When a Zn atom (bonded to 4 O; 3.48 Å from the defect) at an O vacancy holding one H (charge -1; as H on metal; the missing O was bonded to 4 Zn; nearest metals Zn at 1.6 Å, Zn at 1.6 Å, Zn at 1.8 Å, Zn at 2.1 Å and Zn at 3.3 Å) in amorphous In-Zn-O with In:Zn = 1:2 is calculated with LAK on r²SCAN geometries (remark: such values missed their lab check; a learned potential made the glass; it may ionize in a larger cell; metals trap two of the electrons, and in HSE06 such forms are almost never as stable as charge +1; the sign means little, as η is near 1), the ⁶⁷Zn quadrupole coupling C_Q (eQV_zz/h) is 17.8 MHz.
When a Zn atom (bonded to 4 O; 2.46 Å from the defect) at an O vacancy holding two H (charge +2; as one H on metal and a hydroxyl; the missing O was bonded to 1 Ga and 3 Zn; nearest metals Ga at 1.8 Å, Zn at 1.9 Å, Zn at 2.5 Å, Ga at 3.2 Å and Zn at 3.2 Å) in amorphous Ga-Zn-O with Ga:Zn = 1:5 is calculated with HSE06 on r²SCAN geometries (remark: such values missed their lab check; a learned potential made the glass), the ⁶⁷Zn quadrupole coupling C_Q (eQV_zz/h) is -28.8 MHz.
When a Zn atom (bonded to 4 O at 1.94 to 2.05 Å) in amorphous In-Zn-O with In:Zn = 1:5 (defect-free, quenched sample 4) is calculated with LAK on r²SCAN geometries (remark: such values missed their lab check; a learned potential made the glass), the ⁶⁷Zn quadrupole coupling C_Q (eQV_zz/h) is 15.6 MHz.
When a Zn atom (bonded to 4 O at 1.93 to 2.01 Å) in amorphous multicomponent oxide with In, Ga and Zn cations in a mole ratio of 2:1:3 (defect-free, quenched sample 7) is calculated with LAK on r²SCAN geometries (remark: such values missed their lab check; a learned potential made the glass), the ⁶⁷Zn quadrupole coupling C_Q (eQV_zz/h) is -17.1 MHz.
When a Zn atom (bonded to 4 O; 3.13 Å from the defect) at interstitial H (charge -1; as H on metal; nearest metals Zn at 1.7 Å, Ga at 1.7 Å, Zn at 2.7 Å, Zn at 3.0 Å and Zn at 3.1 Å) in amorphous Ga-Zn-O with Ga:Zn = 1:2 is calculated with LAK on r²SCAN geometries (remark: such values missed their lab check; a learned potential made the glass; usually not the lowest form at this charge), the ⁶⁷Zn quadrupole coupling C_Q (eQV_zz/h) is -14.0 MHz.